First-principles data

* SnGe2Si5 (Amm2), Sb_Sn center, 25% Sb-doped: HSE06 calculated largest spacing between adjacent energy levels near the Fermi level 0.417 eV, calculated energy separation between the highest filled and lowest empty states 0.000 eV
* Zr4S7Se (Cm): PET-OMat-S+D3(BJ) (machine-learned potential) G_Hill 28.01 GPa, aggregate Young's modulus Y (VRH) 68.61 GPa, Poisson's ratio (Voigt–Reuss–Hill average) 0.225
* Al4Ga4In4P11N (Fmm2): r2SCAN E_f -0.51 eV atom⁻¹
* HfTiMoPd (P4mm), (110) surface, 9.1 Å film: PBEsol work function Φ 4.36 eV
* AgLa5S8 (I-4), V_S (q = 0) center (site 1 of 2), 28-atom host supercell: r2SCAN mean radial displacement of the defect's first coordination shell (positive outward) -0.222 Å, maximum atomic displacement in the host lattice 1.730 Å
* RuW3 (Pm-3n), Zr_W center, 1/24 substitution: HSE06 density of states N(E) averaged over approximately EF ± 0.4 eV 0.753 states/eV per atom
* ScHfAg4 (P4/mmm), neutral Ag-on-Sc antisite, 24-atom cell: HSE06 density of states N(E) averaged over approximately EF ± 0.4 eV 0.385 states/eV per atom
* Ca2SbAt (R-3m), Br substituting for At, 1 in 7: PBEsol calculated largest spacing between adjacent energy levels near the Fermi level 1.092 eV, calculated energy separation between the highest filled and lowest empty states 1.092 eV